crystal, space group, theory, remark, result, experimental value
spinel-type potassium zinc cyanide, -, vdW-DF-cx, -, energy of formation -0.14 eV per atom, formation enthalpy = -100 kJ/mol (298 K)
Na2MnGe2Se6, I4/mcm, MS2, in its own antiferromagnetic order, net moment 0.00 μB per atom, -